At the r2SCAN+rVV10 level, the reaction H2Se(g) → SeH* + H* (dissociative adsorption) at two neighbouring rebonded atoms at a step's foot (bare Si and bare Si) on otherwise H-covered Si(001)-2×1 with rebonded SB steps (4.73 nm² cell) shows a zero-point correction to the activation barrier (from the adsorbed state) of 0.00 eV, a zero-point correction to the transition-state energy (relative to the separated reactants) of 0.01 eV, a zero-point correction to the adsorption energy before reaction of 0.02 eV and a zero-point correction to the reaction energy (from the separated reactants to the product) of 0.08 eV.
At the LDA level, h-BN-like AlN with 4.17% B substitution on the cation sublattice, layers constrained to be planar (clamped to the wurtzite phase's (0001) plane at -2% biaxial strain, one quasi-random Al46B2N48 cell) (remark: not checked against measurements) shows a lattice constant a of 3.006 Å and a lattice constant c of 4.570 Å.
According to GGA-PBEsol, polar orthorhombic (Pca21) HfO2 with Ce on 6.25% of the cation sites ((111) film at -1% biaxial strain, one quasi-random Hf30Ce2O64 cell, lowest unconstrained path found for polarization reversal in 32 formula units) (remark: not checked against measurements) has a switching barrier of 41.3 meV per formula unit.
At the harmonic transition-state theory on rev-vdW-DF2 level, the reaction Ir(chd)* → Ir* + chd* on Ir(111) (chd: 1,3-cyclohexadiene) (remark: this method missed its lab check on barriers; DFT didn't follow the whole path) shows a log10 of the forward rate constant in s⁻¹ (200 °C) of 1.2, a log10 of the forward rate constant in s⁻¹ (300 °C) of 2.9, a log10 of the forward rate constant in s⁻¹ (400 °C) of 4.1 and a log10 of the backward rate constant in s⁻¹ (300 °C, per site at unit coverages) of 8.5.